{"compound": "Ba2Pb2Hf3ZrO12", "space_group": "P-4m2", "method": "DFT-LDA", "remark": "doubtful: it includes the strain energy of another functional's geometry", "energy of mixing from BaPbHf2O6 and BaPbZr2O6 in the Fm-3m structure [meV/atom]": 0.047}